Calculated properties

r²SCAN gives orthorhombic Sc₃Zr₄Al intermetallic in Immm, orthorhombic an aluminum electric field gradient (V_zz) of -1.32 ×10²¹ V/m², an EFG asymmetry parameter η at the Al site of 0.39, an absolute value of eQV_zz/h at the aluminum nucleus of 4.68 MHz and a frequency of the uppermost Al NQR line of 1.36 MHz.

r2SCAN+rVV10 gives rhombohedral rubidium indium aluminum chloride (RbInAl₂Cl₈) in R3̄, rhombohedral a rubidium electric field gradient (V_zz) of -3.02 ×10²¹ V/m², an EFG asymmetry parameter η at the Rb site of 0.00, an absolute value of eQV_zz/h at the rubidium nucleus of 9.75 MHz, a frequency of the uppermost Rb NQR line of 4.87 MHz, an indium electric field gradient (V_zz) of 0.47 ×10²¹ V/m² and an EFG asymmetry parameter η at the In site of 0.00.